Computed values

compound  case  method  remark  result
hydroxylated α-cristobalite SiO2(101) with 4.9 single silanols per nm²  reaction O-SiMe3* + H2O → O-H* + SiMe3(OH) (inhibitor's displacement; following O-H* + SiMe3(NMe2) → O-SiMe3* + HNMe2; the grafted Si is bonded to one O of the surface), A = 1.63 nm² per surface cell  transition-state theory on RPBE//r2SCAN+rVV10  not checked against measurements  log10 of the reaction rate per free site in s⁻¹ from the gas at 1 Torr and 100 °C -19.5; log10 of the reaction rate per free site in s⁻¹ from the gas at 1 Torr and 200 °C -15.2; log10 of the reaction rate per free site in s⁻¹ from the gas at 1 Torr and 300 °C -12.3; log10 of the reaction rate per free site in s⁻¹ from the gas at 1 Torr and 400 °C -10.3; log10 of the rate coefficient in s⁻¹ for crossing the barrier out of the adsorbed state at 100 °C -12.4; log10 of the rate coefficient in s⁻¹ for crossing the barrier out of the adsorbed state at 200 °C -7.3
otherwise Cl-covered Si(001)-2×1  reaction Si3H8(g) → Si2H5* + SiH3* (dissociative adsorption) at the two atoms of one dimer (bare Si and bare Si), 2.36 nm² cell  transition-state theory on HSE06-D3(BJ)//r2SCAN+rVV10  r2SCAN+rVV10 missed its lab check on barriers  log10 of the reaction rate per free site (s⁻¹) from the gas phase at 1 Torr and 400 °C 3.6; log10 of the reaction rate per free site (s⁻¹) from the gas phase at 1 Torr and 600 °C 2.8; log10 of the reaction rate per free site (s⁻¹) from the gas phase at 1 Torr and 800 °C 2.3; log10 of the reaction rate per free site (s⁻¹) from the gas phase at 1 Torr and 1000 °C 2.0; common logarithm of the rate coefficient in s⁻¹ for reaction from the adsorbed state at T = 400 °C 9.1; common logarithm of the rate coefficient in s⁻¹ for reaction from the adsorbed state at T = 600 °C 9.7
hydrogen-passivated silicon (110) surface outside the reaction site  reaction SiH2Cl2(g) → SiHCl2* + H* (dissociative adsorption) at two bonded surface atoms (bare Ge and bare Ge), A = 1.25 nm² per surface cell  transition-state theory on r2SCAN+rVV10  this method missed its lab check on barriers  log10 of the reaction rate per free site in s⁻¹ from the gas at 1 Torr and 400 °C -1.1; log10 of the reaction rate per free site in s⁻¹ from the gas at 1 Torr and 600 °C -0.6; log10 of the reaction rate per free site in s⁻¹ from the gas at 1 Torr and 800 °C -0.2; log10 of the reaction rate per free site in s⁻¹ from the gas at 1 Torr and 1000 °C 0.1; log10 of the rate coefficient in s⁻¹ for crossing the barrier out of the adsorbed state at 400 °C 7.1; log10 of the rate coefficient in s⁻¹ for crossing the barrier out of the adsorbed state at 600 °C 8.1